DFT results

r2SCAN meta-GGA run on Ir2NiCu2Al5 (space group Amm2), Cd substituting for Al (next to 6 Al, 6 Cu and 2 Ni), 1 in 20 finished: lattice constant a = 2.956 Å, lattice constant b = 4.199 Å, lattice constant c = 21.04 Å, mean distance from the doped site to its 14 nearest neighbours = 2.784 Å, change in volume per atom = 0.953 %
HSE06 hybrid DFT run on RhPtPdSn (space group Pmmm), neutral Sn-on-Rh antisite defect (Sn_Rh), 32-atom simulation cell finished: density of states within about 0.4 eV of the Fermi level = 0.428 states/eV per atom
PBEsol+DMFT run on Mg₂Fe₃P (space group R-3m) (remark: not the ground state) finished: largest lasting moment of a d shell in the paramagnet = 1.341 μB, largest instantaneous moment of a d shell = 2.081 μB
DFT (PBEsol) run on Ta₃AsP₂ (space group P-6m2) finished: bulk modulus = 206 GPa
HSE06 hybrid DFT run on RhPt₂Sn₄(10-11) (space group R-3m), thickness t = 3.6 Å (remark: doubtful: it includes the strain energy of another functional's geometry) finished: surface energy = 0.9 J/m²
SOGGA run on CdGaNO (space group Pca21), (100) surface, 11.6 Å film (remark: doubtful: it includes the strain energy of another functional's geometry) finished: surface energy = 1.2 J/m²
HSE12s run on GaB₂As₂Sb (space group Cm), neutral As-site vacancy (V_As), 30-atom simulation cell (remark: doubtful: a label or description may not fit the structure that was computed) finished: density of states within about 0.4 eV of the Fermi level = 0.134 states/eV per atom
DFT (PBEsol) run on FeCo₄Pt₅(110) (space group Pmmm), thickness t = 8.6 Å finished: surface energy = 2.1 J/m²
HSE06 hybrid DFT run on Mn₂FePtNi₈ (space group Cm) finished: calculated band gap = 0.0 eV
r2SCAN meta-GGA run on Ba₄Cu₃O₆Se (space group Im-3m), neutral O-site vacancy (V_O), 28-atom simulation cell finished: mean outward shift of the defect site's first shell of neighbours = 0.003 Å, largest shift of a host atom = 0.203 Å
DFT (PBEsol) run on In2GaPSb2 (space group P3m1) finished: bulk modulus = 51 GPa
r2SCAN meta-GGA run on Pt₁₃Ag₃ (space group P-6m2), neutral Ag-site vacancy (V_Ag) (site 1 of 2), 48-atom simulation cell finished: density of states within about 0.4 eV of the Fermi level = 1.038 states/eV per atom